First-principles data

1. AuCdCsSe2 (C2/m): r2SCAN computed largest spacing between adjacent energy levels near the Fermi level 2.249 eV, computed HOMO-LUMO gap 2.249 eV